Calculated properties

Crystal & Space group & System & Functional & Approximate relative contribution of molybdenum to the PDOS at E$_F$ [%] & Approximate relative contribution of ruthenium to the PDOS at E$_F$ [%] \\
\hline
Mo & No. 229 & randomly distributed Ru_Mo substitutional defects, 6.0 per 100 lattice sites & r²SCAN on PBEsol geometries & 87 & 13 \\